{"formula": "ScAl3N4", "sg": "Pm-3m", "xc": "MACE-MPA-0+D3(BJ) (machine-learned potential)", "highest zone-centre vibration of the computed cell [cm⁻¹]": 649.3, "energy of mixing from ScN and AlN in the Fm-3m structure [meV/atom]": 202.9}